DFT results

* Cd4HgO5 in C2/m, (100) surface, 14.4 Å film: LDA (remark: doubtful: it includes the strain energy of another functional's geometry) surface energy σ 1.5 J/m2
* Ag₃Cu₇ (110) in P4mm, 3.9 Å slab: GGA-PBEsol surface energy σ 1.5 J/m2